DFT results

formula; case; theory; remark; core-level Zr 3d5/2 binding-energy shift (relative to Zr bonded to 4 N in gaseous Zr(NMe2)4) [eV]
hydroxylated monoclinic ZrO2(-111), with 4.5 bridging OH per nm²; "Zr atom (in C6H18N3Zr; bonded to 3 N, and to 2 O of the surface) of the adsorbed product of the step O-H* + Zr(NMe2)4 → O-Zr(NMe2)3* + HNMe2, coverage 0.75 per nm²"; HSE06 ΔSCF on r2SCAN+rVV10 geometries; "not checked against measurements; the product may have lower forms; less sure for a transition metal in a compound"; 0.04